Computed values

Task: estimate the r2SCAN meta-GGA result for Cs2Zr7Ta2C6Bi4 (space group P-3).
Answer: mass density 7.71 g/cm^3, signed distance to the hull of all other phases (positive above) 57 meV/atom and cohesive energy 6.09 eV per atom